SCAN gives CuNiSiSr [R3m] (on the lattice of SrNiCuGa) an electronic DOS in a window of about ±0.2 eV centered on the Fermi energy of 0.465 states/eV per atom and an average electron speed at the Fermi level of 5.479 10⁵ m/s.